Computed values

## Cu3SbSe4 [I-42m, tetragonal], point defect P_Sb, site fraction 1/4
r²SCAN+SOC results
remark: doubtful: it includes the strain energy of another functional's geometry
ΔE_sub: 0.45 eV

## Zr4NiS8 [C2/m, monoclinic], neutral point defect C_i, 26-atom simulation cell, with respect to the elemental phases
r²SCAN+rVV10 results
defect formation enthalpy ΔHf: 5.13 eV

## KMg2Cd2As3 [R-3m, rhombohedral], (11-20)-oriented surface, film thickness 8.8 Å
DFT-LDA results
remark: doubtful: it includes the strain energy of another functional's geometry
surface formation energy: 0.59 J/m^2

## AgHg2AlS4 [Ama2, orthorhombic]
DFT (PBEsol) results
V/N: 23.1 A^3/atom

## Ti3TaMn2 [P4/mmm], (110) surface, 8.4 Å film
r2SCAN meta-GGA results
surface formation energy: 2.51 J/m^2

## diindium trisulfide (In2S3) [Cmc21, orthorhombic], 2D sheet, number of layers: 1
r²SCAN+D3(BJ)-ATM results
remark: doubtful
hole effective mass (harmonic mean over directions): 1.519 m_e

## MgAgInSe3 [Cm]
PET-OMat-S+D3(BJ) (machine-learned potential) results
lowest zone-center optical phonon frequency (negative if imaginary): 22.95 1/cm

## SrMgAu2Ge2 [P-3m1]
DFT-LDA results
DOS within ~0.2 eV of EF: 0.365 states/eV per atom